Crystal & Symmetry & Method & Result \\
\hline
CaMn$_{2}$F$_{10}$ & C2 & HSE06 with independent particles & Abbe number from the HSE06 band structure 29.6; independent-particle optical dielectric constant from the HSE06 band structure 2.37; optical absorption coefficient at 193 nm (HSE06 bands) 27.95 per μm \\
elpasolite Cs$_{2}$NaMoCl$_{6}$ & - & HSE06 with independent particles & Abbe number from the HSE06 band structure 35.0; independent-particle optical dielectric constant from the HSE06 band structure 2.99; optical absorption coefficient at 193 nm (HSE06 bands) 42.69 per μm \\
K2MnF6 & P63mc & HSE06 with independent particles & Abbe number from the HSE06 band structure 42.5; independent-particle optical dielectric constant from the HSE06 band structure 2.26 \\
K$_{3}$NaCr$_{2}$O$_{8}$ & C2/c & HSE06 with independent particles & Abbe number from the HSE06 band structure 20.3; independent-particle optical dielectric constant from the HSE06 band structure 3.33; optical absorption coefficient at 193 nm (HSE06 bands) 51.52 per μm \\
RbNaCrO$_{4}$ & P31c & HSE06 with independent particles & Abbe number from the HSE06 band structure 20.4; independent-particle optical dielectric constant from the HSE06 band structure 3.01; optical absorption coefficient at 193 nm (HSE06 bands) 52.10 per μm \\
La2MgSnO6 & P21/c & HSE06 with independent particles & Abbe number from the HSE06 band structure 47.6; independent-particle optical dielectric constant from the HSE06 band structure 3.80 \\
LiCa$_{3}$RuO$_{6}$ & R$\bar{3}$c & HSE06 with independent particles & Abbe number from the HSE06 band structure 7.7; independent-particle optical dielectric constant from the HSE06 band structure 4.46; optical absorption coefficient at 193 nm (HSE06 bands) 34.36 per μm \\